{"formula": "monoclinic Ba₃WO₆ (010)", "sg": "C2/m, #12", "case": "slab thickness = 12.1 Å", "xc": "DFT-r2SCAN", "surface energy [J/m2]": 0.7}
{"formula": "orthorhombic AuSn (100)", "sg": "Pnma, #62", "case": "slab thickness = 17.3 Å", "xc": "HISS", "remark": "doubtful: it includes the strain energy of another functional's geometry", "surface energy [J/m2]": 0.7}
{"formula": "hexagonal SrBi₂O₆", "sg": "P6₃/mcm, #193", "case": "V_{O}⁰, 36 atoms per supercell, pure elements as reference", "xc": "DFT-PBEsol", "defect formation energy [eV]": 1.6}
{"formula": "ilmenite-type ZnSnO₃", "case": "Zr_{Zn}, substituted fraction x = 1/8", "xc": "optB88-vdW", "remark": "doubtful: it includes the strain energy of another functional's geometry", "substitution energy [eV]": -4.0}
{"formula": "tetragonal Ba₂MgAu (110)", "sg": "P4/mmm, #123", "case": "slab thickness = 11.4 Å", "xc": "DFT-HSE06", "calculated band gap [eV]": 0.0}
{"formula": "rhombohedral Bi₁₀Se₃", "sg": "R-3m, #166", "case": "Cl_{Se} (3-fold site), substituted fraction x = 1/12", "xc": "rVV10", "calculated gap between filled and empty levels [eV]": 0.000}
{"formula": "hexagonal Nb₃V₂N₅", "sg": "P-6m2, #187", "case": "v_{N}⁰ (next to 3 Nb and 3 V), 40 atoms per supercell, pure elements as reference", "xc": "mBEEF", "remark": "doubtful: it includes the strain energy of another functional's geometry", "defect formation energy [eV]": 4.1}
{"formula": "tetragonal RuIn₃ (100)", "sg": "P4₂/mnm, #136", "case": "slab thickness = 14.0 Å", "xc": "DFT-r2SCAN", "mean distance to the nearest neighbour [Å]": 2.667, "distance between the film's outermost nuclei [Å]": 12.39, "shortest distance between two atoms [Å]": 2.546}